First-principles data

| compound | space group | theory | remark | result |
|---|---|---|---|---|
| La₂Pd₅Zn₂ | P4/mmm, #123 | SG4 | - | density of states within about 0.4 eV of the Fermi level 0.434 states/eV per atom |
| Y₃Au₅ | P6̄2m, #189 | LDA | doubtful: it includes the strain energy of another functional's geometry | formation energy -0.88 eV per atom |